Simulation summary

When TlAlPAs (space group Pmm2) is calculated with GW (G₀W₀@HSE06), the theoretical smallest direct gap is 0.814 eV.
We ran PBEsol on PtAuAg2 (space group R-3m) (+1.2% [0001] uniaxial strain) and found that its density of states within about 0.2 eV of the Fermi level is 0.338 states/eV per atom, its mean Fermi velocity is 9.586 10⁵ m/s and its uniaxial stress, positive in tension is 2.078 GPa.
When SiN (space group Pnnm) is calculated with evGW0@r2SCAN, the theoretical smallest direct gap is 3.964 eV.
When Sc6In2N (space group Fm-3m) is calculated with PET-OMat-S (machine-learned potential) (remark: without LO-TO splitting), the highest zone-center phonon frequency is 440 cm⁻¹.